DFT results

rhombohedral RbHoSe₂ (101̄4) on a cubic InP (110) substrate was studied in r2SCAN+rVV10, where its work of separation per unit area equals 0.649 J/m2, its d_min (film–substrate) equals 2.72 Å and its interface dipole potential equals -1.17 eV.

orthorhombic BaB₂Se₆ (001) on a cubic Si (110) substrate, lattice match 3 was studied in r2SCAN+rVV10, where its work of separation per unit area equals 0.913 J/m2, its d_min (film–substrate) equals 2.31 Å and its interface dipole potential equals -0.0536 eV.

cubic ScN (100)/hexagonal MoSe₂ (0001) was studied in r2SCAN+rVV10 with HSE06 band edges, where its barrier height for holes going from ScN to MoSe₂ equals 0.535 eV and its barrier height for electrons going from MoSe₂ to ScN equals 0.0565 eV.

orthorhombic BaSiN₂ (010) on a tetragonal CuGaSe₂ (110) substrate was studied in r2SCAN+rVV10, where its work of separation per unit area equals 0.455 J/m2, its d_min (film–substrate) equals 3.39 Å and its interface dipole potential equals -2.40 eV.

the GaN/Al₀.₄₃₇₅Ga₀.₅₆₂₅N heterojunction on GaN(101̄0) was studied in HSE06+SOC, where its barrier height for electrons going from GaN to Al₀.₄₃₇₅Ga₀.₅₆₂₅N equals 0.424 eV, its calculated band gap of GaN equals 3.22 eV and its calculated band gap of Al₀.₄₃₇₅Ga₀.₅₆₂₅N equals 3.91 eV.

Zr₃AlN (Cmcm, orthorhombic) was studied in r2SCAN meta-GGA, where its calculated energy band gap equals 0.0 eV.

Within r2SCAN+rVV10, orthorhombic AuSn₄ (010) on a rhombohedral PtTe (0001) substrate, lattice match 2 is found to have a work of separation per unit area of 0.555 J/m2, a d_min (film–substrate) of 3.12 Å and an interfacial contact potential of -0.298 eV.

tetragonal SrGa₄ (103) on a cubic Nb₃Pt (110) substrate was studied in r2SCAN+rVV10, where its work of separation per unit area equals 3.25 J/m2, its d_min (film–substrate) equals 2.55 Å and its interfacial contact potential equals -0.129 eV.

P63/mmc Tc(0001) on Fm-3m Cu(111) was studied in r2SCAN+rVV10, where its work of separation per unit area equals 3.85 J/m2, its d_min (film–substrate) equals 2.47 Å and its interfacial contact potential equals -0.315 eV.

Within r2SCAN+rVV10, trigonal CaMg₂Sb₂ (101̄1) on a cubic Li₂Se (111) substrate is found to have a work of separation per unit area of 0.399 J/m2, a d_min (film–substrate) of 2.76 Å and an interface dipole potential of 0.720 eV.

Within r2SCAN+rVV10 with HSE06 band edges, cubic MgS (100)/cubic BaZrO₃ (100) is found to have a barrier height for holes going from MgS to BaZrO₃ of 1.53 eV and a barrier height for electrons going from BaZrO₃ to MgS of 0.682 eV.

Within r2SCAN+rVV10, hexagonal SrAgP (0001) on a tetragonal Sr₄As₂O (101) substrate is found to have a work of separation per unit area of 1.01 J/m2, a d_min (film–substrate) of 2.30 Å and an interface dipole potential of 0.909 eV.

Within r2SCAN+rVV10 with HSE06 band edges, tetragonal SrTiN₂ (001)/cubic Ge (110), lattice match 2 is found to have a barrier height for holes going from SrTiN₂ to Ge of -0.391 eV and a barrier height for electrons going from Ge to SrTiN₂ of 0.855 eV.

amorphous SiO2/HfO2 with an oxide layer of 50% Nb and 50% Sr was studied in r2SCAN meta-GGA (remark: a learned potential made the glass), where its Vth change equals -0.762 V, its extra thickness equals 2.91 Å and its per-cation energy referenced to the corresponding crystalline oxide equals -0.751 eV.

Within r2SCAN meta-GGA, Sc2TeO6 (P321) is found to have a calculated E_g (direct) of 3.83 eV.

trigonal Ta₂C (0001) on a hexagonal AlN (0001)A substrate, lattice match 2 was studied in r2SCAN+rVV10 (remark: this method failed a lab check: work of separation), where its work of separation per unit area equals 4.64 J/m2.

a rhombohedral Y₂C (0001) contact to hexagonal InN (0001)A was studied in r2SCAN+rVV10 with HSE06 band edges (remark: this method failed a lab check: a barrier's change between two metals on one substrate), where its Schottky barrier to the conduction band equals -0.0463 eV and its Schottky barrier to the valence band equals 0.731 eV.

rocksalt SrO (Fm3̄m, cubic) was studied in r2SCAN meta-GGA, where its calculated density equals 5.01 g/cc, its energy above the convex hull of competing phases equals -831 meV atom⁻¹ and its cohesive energy per atom equals 5.28 eV/atom. Experiment gives it a density of 4.9 g/cm³ and a cohesive energy of 239.8 kcal/mol (atomization energy per formula unit).

cubic PbS (110)/cubic La₂Zr₂O₇ (110) was studied in r2SCAN+rVV10 with HSE06 band edges, where its barrier height for holes going from PbS to La₂Zr₂O₇ equals 2.22 eV and its barrier height for electrons going from La₂Zr₂O₇ to PbS equals -2.89 eV.

Ni₈SiP₂ (Immm, orthorhombic) was studied in r2SCAN meta-GGA, where its mass of Mg taken up in step 1 relative to initial sample mass equals 2.4 %.

Within r2SCAN+rVV10 with HSE06 band edges, R-3m PtCoO2(01-12) on Pmn21 Cu2HgSiSe4(010) (remark: this method failed a lab check: a barrier's change between two metals on one substrate) is found to have a Schottky barrier to the conduction band of 0.118 eV and a Schottky barrier to the valence band of 0.922 eV.

Within r2SCAN meta-GGA, SrCu₂O₂ (I4₁/amd, tetragonal) is found to have a misfit strain for the best symmetry-preserving match to Si(001) of 0.3 %, a minimum matching area on Si(001) within 2% lattice mismatch of 30 Å², a lattice mismatch strain with Si(001) for the best simple match that retains symmetry of 0.3 % and a misfit strain for the best simple lattice match to Si(001) of 0.3 %.

Within r2SCAN+rVV10 with HSE06 band edges, orthorhombic Tl₂BeF₄ (100)/rhombohedral GeSb₂Te₄ (0001) is found to have a barrier height for holes going from Tl₂BeF₄ to GeSb₂Te₄ of -2.07 eV and a barrier height for electrons going from GeSb₂Te₄ to Tl₂BeF₄ of 2.77 eV.

the BaSn₀.₇₅Ti₀.₂₅O₃/KTaO₃ heterojunction on KNb₀.₇₅Sb₀.₂₅O₃(001) was studied in a dielectric-dependent hybrid+SOC, where its barrier height for holes going from BaSn₀.₇₅Ti₀.₂₅O₃ to KTaO₃ equals -0.373 eV, its calculated band gap of BaSn₀.₇₅Ti₀.₂₅O₃ equals 4.75 eV and its calculated band gap of KTaO₃ equals 3.78 eV.